Q: What does r2SCAN meta-GGA give for a nitrogen–hydrogen defect pair (N$_{O}$–H$_{i}$) in tetragonal hafnium(IV) silicate (HfSiO$_4$) [I4$_1$/amd, no. 141] (in its lowest form at each charge) (remark: not checked against measurements)?
A: The transition level above valence band (+2/0) is 0.28 eV, the pressure coefficient of the transition level's height above the valence band (+2/0) is -4 meV/GPa and the pressure coefficient of the transition level's depth below the conduction band (+2/0) is 29 meV/GPa.

Task: estimate the HSE06 hybrid DFT result for Ba on Zr's site in ZrO2 [Pca21] (remark: the host's gap may be too narrow).
Answer: transition level above valence band (0/-2) 1.59 eV and transition level below conduction band (0/-2) 3.93 eV

Q: What does r2SCAN+rVV10 give for complex of Ni_W and a nearby H adatom in unsupported monolayer 2H-WSe$_2$ (remark: such values missed their lab check)?
A: The transition level above valence band (+1/0) is 0.26 eV, the transition level below conduction band (+1/0) is 1.45 eV, the transition level relative to the vacuum level (+1/0) is -5.09 eV, the transition level above valence band (0/-1) is 1.06 eV, the transition level below conduction band (0/-1) is 0.64 eV and the transition level relative to the vacuum level (0/-1) is -4.28 eV.

Task: estimate the DD-r2SCAN result for a vacancy–hydrogen defect pair (V$_{Ga}$–H$_{i}$) in zinc blende gallium monoarsenide [F-43m, no. 216] (net spin 1 μB at charge -1 and 0 μB at charge -2).
Answer: transition level above valence band (-1/-2) 0.48 eV and transition level below conduction band (-1/-2) 0.86 eV

Task: estimate the HSE06 hybrid DFT result for silicon replacing lanthanum in hexagonal lanthanum sesquioxide [P-3m1, no. 164] (net spin 1 μB at charge 0 and 0 μB at charge -1, in a metastable form at charge 0) (remark: one charge is never the lowest (negative U)).
Answer: transition level above valence band (0/-1) 3.59 eV and transition level below conduction band (0/-1) 1.65 eV

Task: estimate the DD-r2SCAN result for sodium replacing indium in cubic indium monophosphide [F-43m, no. 216] (net spin 1 μB at charge -1 and 0 μB at charge -2).
Answer: transition level above valence band (-1/-2) 0.56 eV and transition level below conduction band (-1/-2) 0.92 eV

Task: estimate the HSE06 hybrid DFT result for a beryllium–vacancy defect pair (Be$_{Ga}$–V$_{Ga}$) in wurtzite gallium mononitride [P6$_3$mc, no. 186] (in its lowest form at each charge) (remark: the spin is unsure; not checked against measurements).
Answer: transition level above valence band (-1/-2) 1.74 eV, pressure coefficient of the transition level's height above the valence band (-1/-2) 2 meV/GPa and pressure coefficient of the transition level's depth below the conduction band (-1/-2) 36 meV/GPa

Q: What does r2SCAN with HSE06 band edges give for rhenium replacing zirconium in zircon-type ZrSiO$_4$ (remark: spin-orbit coupling matters here, and is left out; less sure for a partly filled d or f shell; the host's gap may be too narrow)?
A: The transition level above valence band (0/-1) is 4.90 eV, the transition level below conduction band (0/-1) is 1.54 eV, the transition level above valence band (-1/-2) is 5.65 eV and the transition level below conduction band (-1/-2) is 0.80 eV.